DFT results

CrPt₄Pd in Pmmm by HSE06 → computed band gap 0.00 eV
ordered Cd₀.₅Hg₀.₅Te in P-4m2, superlattice period 2 + 2 by TPSSh → computed band gap 0.58 eV
In₂Ga₆Se₇S in P3m1, ε_biax = +1% in the (0001) plane by r2SCAN+D4 → computed band gap 0.96 eV
β-HfNBr by HSE06+D3(BJ) → computed band gap 2.74 eV
Cu₄As in I4/m by r2SCAN+D3(BJ) → computed band gap 0.00 eV
Hf₂Au₂InGa in P-4m2 by HSE06 → computed band gap 0.68 eV
Sc₅AgS₈ in F-43m by HSE06 → computed band gap 2.41 eV
Ta2Se5 in Cmmm by r2SCAN → computed band gap 0.00 eV
Ge₂As₂S₂Te₃ in R3m by vdW-DF3-opt1 → computed band gap 0.41 eV
wurtz-stannite Cu₂CdSiS₄, +0.75% axial strain in the [010] direction by GW (G₀W₀@r2SCAN) (remark: doubtful: the differences between the cells may be largely numerical noise or rounding) → computed band gap 1.91 eV; vs experimental value: unstrained Cu2CdSiS4 (wurtz-stannite, Pmn21): band gap = 2.45 eV (300 K, indirect)
Ba₂Ag₅LaSe₅S in Cm by PBEsol → computed band gap 1.06 eV
ordered VI₁.₂₅Br₀.₇₅ in Cm by LDA (remark: not the ground state) → computed band gap 0.64 eV